First-principles data

Al (Fm-3m), solute Cu on the (111) surface, unreconstructed, with the B step (close-packed, with a triangular microfacet), on the vicinal (332) surface with terraces 13.1 Å wide, one Cu per 8.5 Å of step
functional: RPBE on rescaled PBEsol geometries
remark: the same calculation in r2SCAN+rVV10 missed its lab check
step binding energy (most stable step site vs. most stable terrace site, positive if the step is favored): 0.18 eV
change in step energy per unit length on moving Cu from the terrace to the step: -21 meV/Å
log10 enrichment factor of the preferred step site over the preferred terrace site from dilute-limit Boltzmann statistics at 25 °C: 3.1
log10 enrichment factor of the preferred step site over the preferred terrace site from dilute-limit Boltzmann statistics at 200 °C: 1.9
log10 enrichment factor of the preferred step site over the preferred terrace site from dilute-limit Boltzmann statistics at 400 °C: 1.4

Cu (Fm-3m), solute Bi on the (100) surface, unreconstructed, with the step along [011], on the vicinal (9 -1 1) surface with terraces 11.4 Å wide, one Bi per 7.6 Å of step
functional: RPBE on rescaled PBEsol geometries
remark: the same calculation in r2SCAN+rVV10 missed its lab check
step binding energy (most stable step site vs. most stable terrace site, positive if the step is favored): 0.15 eV
change in step energy per unit length on moving Bi from the terrace to the step: -20 meV/Å
log10 enrichment factor of the preferred step site over the preferred terrace site from dilute-limit Boltzmann statistics at 25 °C: 2.6
log10 enrichment factor of the preferred step site over the preferred terrace site from dilute-limit Boltzmann statistics at 200 °C: 1.6
log10 enrichment factor of the preferred step site over the preferred terrace site from dilute-limit Boltzmann statistics at 400 °C: 1.1